With DFT (r2SCAN), we obtain for a (001)-oriented surface of Ti₂V₃C₄ [#12] a workfunction of 3.07 eV.
Calculations on 2H-MoSe₂ with vdW-DF3-opt2 yield a cell volume per atom of 20.6 Å^3/atom.